DFT results

Calculations on B on Ga's site next to Be on Ga's site in wurtzite GaN [P63mc] (in its lowest form at each charge) with HSE06 hybrid DFT (remark: the pair may not be bound; not checked against measurements) yield a (0/-1) charge transition level above the VBM at -1.5% hydrostatic volume change of 0.856 eV, a (0/-1) charge transition level above the VBM at +1.5% hydrostatic volume change of 1.001 eV, an ε(0/-1) − E_VBM at -2% biaxial (001) strain of 0.819 eV, an ε(0/-1) − E_VBM at +2% biaxial (001) strain of 0.863 eV, an ε(0/-1) − E_VBM for the lowest-energy orientation under [100] uniaxial stress at -1% strain of 0.877 eV and an ε(0/-1) − E_VBM for the lowest-energy orientation under [100] uniaxial stress at +1% strain of 0.903 eV. Calculations on Ba on Hf's site next to Ta on Hf's site in monoclinic HfO2 [P21/c] (in its lowest form at each charge) with HSE06 hybrid DFT (remark: the supercell may bias an open shell's anisotropy; not checked against measurements) yield a (-1/-2) charge transition level above the VBM at -1.5% hydrostatic volume change of 5.013 eV, a (-1/-2) charge transition level above the VBM at +1.5% hydrostatic volume change of 4.987 eV, an ε(-1/-2) − E_VBM at -2% biaxial (001) strain of 5.247 eV, an ε(-1/-2) − E_VBM at +2% biaxial (001) strain of 4.875 eV, a (-1/-2) charge transition level above the VBM at -1% strain under uniaxial stress along [100] of 5.032 eV and a (-1/-2) charge transition level above the VBM at +1% strain under uniaxial stress along [100] of 4.947 eV.